Calculated properties

H-decorated O dangling bond at an Hf–O–Hf site near the interface of monolayer WSe2 capped with amorphous HfO2, at a depth of 1.4 Å in amorphous HfO2 from interface 2 | r2SCAN+rVV10 (remark: one site in one model; shallow levels aren't counted; a lower structure may be missing) | thermodynamically stable charge state over the entire 1L-WSe2 band gap: 0.00 e